First-principles data

ωB97M-V/SMD//B3LYP-D4 predicts that the first transition state in the aqueous cleavage of the Si-N bond of SiH2(NH2)-NHSiH3 (a cluster model of hydrogen-rich nitride or polysilazane) by HF2⁻ (3 further explicit waters, etchant at 1 mol/L, associative path; at this point: Si-F forms) has a WBI of the Si–N bond to the leaving group of 0.88, an IAO-derived charge of the silicon center of 1.25 e, a charge of the departing N atom in the intrinsic atomic orbital basis of -1.17 e and a WBI(Si–F, forming) of 0.11.